Simulation summary

compound & observed & theory & remark & result \\
\hline
HfSiS (001) [P4/nmm] on BaSrTi₂O₆ (110) [I4mm] [perovskite (100)] & - & r2SCAN+rVV10 with HSE06 band edges & this method failed a lab check: a barrier's change between two metals on one substrate & electron barrier 0.976 eV; hole barrier 2.33 eV \\
WN (101̄2) [P6̄m2] on BaTiO₃ (100) [Amm2] & - & r2SCAN+rVV10 with HSE06 band edges & this method failed a lab check: a barrier's change between two metals on one substrate & electron barrier 0.417 eV; hole barrier 3.10 eV \\
Sc (0001)/β-YF3-structured YF₃ (010) & - & r2SCAN+rVV10 with HSE06 band edges & - & electron barrier 2.70 eV \\
TiO (001) [C2/m] on CuAlO₂ (112̄0) [P6₃/mmc] & - & r2SCAN+rVV10 with HSE06 band edges & this method failed a lab check: a barrier's change between two metals on one substrate & electron barrier 1.21 eV; hole barrier 2.29 eV \\
Fm-3m HoS(100) on I-42d CuAlTe2(001) & - & r2SCAN+rVV10 with HSE06 band edges & this method failed a lab check: a barrier's change between two metals on one substrate; 4f levels left out & electron barrier 1.61 eV; hole barrier 0.504 eV \\
SnS monolayer in contact with Ta (111) & - & r2SCAN+rVV10 with HSE06 band edges & the sheet didn't stay whole; this method failed a lab check: a barrier's change between two contacts, against spectra & electron barrier 0.976 eV; hole barrier 1.16 eV \\
TiS₃ monolayer in contact with Co (0001) & - & r2SCAN+rVV10 with HSE06 band edges & the sheet didn't stay whole; this method failed a lab check: a barrier's change between two contacts, against spectra & electron barrier 0.143 eV; hole barrier 0.972 eV \\
MoTe₂ monolayer in contact with Rh (110) & - & r2SCAN+rVV10 with HSE06 band edges & this method failed a lab check: a barrier's change between two contacts, against spectra & electron barrier 0.758 eV; hole barrier 0.618 eV \\
Tm/Ga₂AsSb (110) Schottky contact & - & r2SCAN with HSE06 band edges & this method failed a lab check: a barrier's change between two contacts on one III–V crystal; this method failed a lab check: a barrier's change between two nitrides or other such compounds on Si or Ge; 4f levels left out & electron barrier 0.0625 eV; hole barrier 0.349 eV \\
Im-3m Nb(110) on Pmc21 AlInN2(100) [wurtzite (11-20)], fit 2 & - & r2SCAN+rVV10 with HSE06 band edges & this method failed a lab check: a barrier's change between two metals on one substrate & electron barrier 0.250 eV; hole barrier 2.26 eV \\
Pnma Ni2Ge(001) on R-3m MgAl2Se4(0001) & - & r2SCAN+rVV10 with HSE06 band edges & this method failed a lab check: a barrier's change between two metals on one substrate & electron barrier 0.457 eV; hole barrier 1.50 eV \\
Fm-3m TiN(100) on Fd-3m Si(110), fit 3 & TiN on Si: Schottky barrier for electrons = 0.49 eV ((100) face, n-type, I-V), Schottky barrier for holes = 0.57 eV ((111) face, p-type, I-V) & r2SCAN+rVV10 with HSE06 band edges & this method failed a lab check: a barrier's change between two metals on one substrate & electron barrier 0.793 eV; hole barrier 0.323 eV \\
Zr (101̄0) [P6₃/mmc] on GaN (101̄0) [P6₃mc] & - & r2SCAN+rVV10 with HSE06 band edges & this method failed a lab check: a barrier's change between two metals on one substrate & electron barrier 1.16 eV; hole barrier 2.04 eV \\
AcH₂ (110) [Fm3̄m] on Zn₂SnO₄ (010) [Imma] [spinel (110)] & - & r2SCAN+rVV10 with HSE06 band edges & this method failed a lab check: a barrier's change between two metals on one substrate & electron barrier 0.625 eV; hole barrier 2.19 eV \\
I41/amd Mo2N(001) on I41/amd Mg2NF(001) & - & r2SCAN+rVV10 with HSE06 band edges & this method failed a lab check: a barrier's change between two metals on one substrate & electron barrier 0.714 eV; hole barrier 2.96 eV \\
Lu3Si5 on ZnS(001) & - & r2SCAN with HSE06 band edges & this method failed a lab check: a barrier's change between two contacts on one III–V crystal; this method failed a lab check: a barrier's change between two nitrides or other such compounds on Si or Ge & electron barrier 1.37 eV; hole barrier 1.99 eV \\
LaMg (100) [Pm3̄m] on Sr₃Ti₂O₇ (001) [I4/mmm] & - & r2SCAN+rVV10 with HSE06 band edges & this method failed a lab check: a barrier's change between two metals on one substrate & electron barrier 0.0362 eV; hole barrier 3.42 eV \\
K (110)/A-type sesquioxide-structured La₂O₃ (0001) & - & r2SCAN+rVV10 with HSE06 band edges & - & electron barrier 0.737 eV \\
NiGe on CdTe(001) & - & r2SCAN with HSE06 band edges & this method failed a lab check: a barrier's change between two contacts on one III–V crystal; this method failed a lab check: a barrier's change between two nitrides or other such compounds on Si or Ge & electron barrier 0.540 eV; hole barrier 0.703 eV \\
MoSi₂N₄ monolayer in contact with AuIn₂ (111) & - & r2SCAN+rVV10 with HSE06 band edges & this method failed a lab check: a barrier's change between two contacts, against spectra & electron barrier 0.243 eV; hole barrier 2.13 eV \\
Ag (111) [Fm3̄m] on Ca₂Al₂O₅ (010) [Ima2] & - & r2SCAN+rVV10 with HSE06 band edges & this method failed a lab check: a barrier's change between two metals on one substrate & electron barrier 1.93 eV; hole barrier 3.36 eV \\
VN (100) [Fm3̄m] on Cs₂PbCl₆ (100) [Fm3̄m] & - & r2SCAN+rVV10 with HSE06 band edges & this method failed a lab check: a barrier's change between two metals on one substrate & electron barrier 0.530 eV; hole barrier 1.89 eV \\
TmAu (110) [Pm3̄m] on SrCaGe (100) [Pnma] & - & r2SCAN+rVV10 with HSE06 band edges & this method failed a lab check: a barrier's change between two metals on one substrate; 4f levels left out & electron barrier 0.398 eV; hole barrier 0.458 eV \\
amorphous Ba2Ta2O7 on GaN & - & r2SCAN with hybrid band edges & a learned potential made the glass; this method failed a lab check: barrier for electrons & electron barrier 1.90 eV \\